Calculated properties

Task: estimate the DFT (r2SCAN) result for the Hf-Cr-Bi compound Hf$_6$CrBi$_2$ in P$\bar{6}$2m.
Answer: elastic stiffness constant C$_{11}$ 178 GPa, elastic stiffness constant C$_{12}$ 97.4 GPa, elastic stiffness constant C$_{13}$ 74.5 GPa, elastic stiffness constant C$_{33}$ 131 GPa and elastic stiffness constant C$_{44}$ 75.1 GPa